First-principles data

* La3Au4Ge4 (C2/m): r²SCAN unscreened plasma energy of the conduction electrons 2.91 eV, lowest principal unscreened plasma frequency 2.10 eV, ħω of the lowest plasmon 12.89 eV, solar absorptance α$_{s}$ (opaque) 49 %, luminous transmittance of a 10 nm thick film 28 %, width of the hyperbolic region 0.00 eV
* CaAg$_{12}$ (I4/mmm): r²SCAN unscreened plasma energy of the conduction electrons 6.70 eV, lowest principal unscreened plasma frequency 6.42 eV, ħω of the lowest plasmon 7.38 eV, plasmonic figure of merit −ε′/ε″ at 633 nm 4.4, solar absorptance α$_{s}$ (opaque) 13 %, luminous transmittance of a 10 nm thick film 52 %
* Mg$_{3}$AuZn$_{8}$ (R3m): r²SCAN unscreened plasma energy of the conduction electrons 5.49 eV, lowest principal unscreened plasma frequency 5.43 eV, ħω of the lowest plasmon 12.16 eV, plasmonic figure of merit −ε′/ε″ at 633 nm 0.61, solar absorptance α$_{s}$ (opaque) 25 %, luminous transmittance of a 10 nm thick film 10 %
* HfTaIr$_{2}$ (P4/mmm): r²SCAN unscreened plasma energy of the conduction electrons 6.20 eV, lowest principal unscreened plasma frequency 5.63 eV, ħω of the lowest plasmon 14.62 eV, solar absorptance α$_{s}$ (opaque) 42 %, luminous transmittance of a 10 nm thick film 22 %, width of the hyperbolic region 0.00 eV